{"formula": "trigonal tantalum cobalt silicide Ta2Co9Si", "sg": "P-3m1, no. 164", "xc": "r²SCAN", "density [g/cm³]": 11.09, "energy above competing phases [meV/atom]": 141, "cohesive energy [eV/atom]": 5.33, "states at Fermi level [per eV per atom]": 0.61}
{"formula": "tetragonal copper molybdate (CuMoO4)", "sg": "I4_1md, no. 109", "xc": "r2SCAN+U", "largest atomic moment [μB]": 0.74, "magnetisation [T]": 0.00, "lead of parallel spins over the best other order [meV per magnetic atom]": -2.7}
{"formula": "VPd6Ag", "sg": "Fm-3m", "case": "(311) surface", "xc": "r²SCAN", "surface energy [J/m²]": 1.63}
{"formula": "cubic manganese rhenium nitride Mn3ReN4", "sg": "P-43m, no. 215", "xc": "r²SCAN", "formation energy [eV per atom]": -0.42}